When O_i in a-Ga2O3 (site hosting a peroxide (O–O) dimer at q = 0, O neighbours Ga at 1.93 and 1.95 Å, partner O neighbours Ga at 1.93 Å) is calculated with HSE06 (remark: a learned potential made the glass; not checked against measurements, and a related check on crystals missed; a single hole may be bound too weakly; one site in one model; includes a lasting rearrangement of the glass), the charge-state transition level (0/-1) under the CBM is 1.28 eV, the charge-state transition level (-1/-2) under the CBM is 1.95 eV, the charge-state transition level (0/-1) referenced to the VBM is 2.39 eV and the charge-state transition level (-1/-2) referenced to the VBM is 1.71 eV.